BaIrIn2(110) slab in Cmcm, 12.3 Å film by PBEsol => work function 3.93 eV
TiCo3, (0001) film, about 8 Å thick, with Mn for the outermost Ti by LDA => work function 5.06 eV
ThCr2Si2-type RbCo2Se2(100) slab in I4/mmm, 7.6 Å film by r2SCAN => work function 3.75 eV
Sc5In2Al(100) slab in I4/mmm, 4.5 Å film by r2SCAN+D3(BJ)-ATM => work function 3.21 eV
ZrRuFeSn(110) slab in F-43m, 11.1 Å film by BEEF-vdW => work function 4.33 eV
Hf3N(11-20) slab in P6322, 8.3 Å film by HSE06 => work function 3.36 eV
Sc6Zr2O in C2/m, (100) surface, 5.8 Å film by PBEsol => work function 3.39 eV
CoNiGe, (10-10)-oriented slab, about 11 Å thick (on the ordered crystal's own axes) by BEEF-vdW (remark: doubtful) => work function 5.01 eV
HfNbCSn(11-20) slab in P-3m1, 4.9 Å film by PBEsol => work function 3.59 eV
BaSnBi2, (001)-oriented slab, about 9 Å thick (on the ordered crystal's own axes) by HSE06 => work function 3.90 eV
Hf5C4N(100) slab in C2/m, 4.7 Å film by PBEsol => work function 4.25 eV
CaNbB4, (11-20)-oriented slab, about 8 Å thick by PBEsol => work function 3.60 eV
ScZr4Ru5(110) slab in P4/mmm, 6.8 Å film by vdW-DF-cx => work function 4.02 eV
NiS2, (100)-oriented slab, about 9 Å thick by SOGGA => work function 5.10 eV
Y3Rh2Ag(110) slab in P4/mmm, 9.6 Å film by PBEsol => work function 3.46 eV
HfZn8 in I4/mmm, (100) surface, 8.3 Å film by SCAN+rVV10 => work function 4.49 eV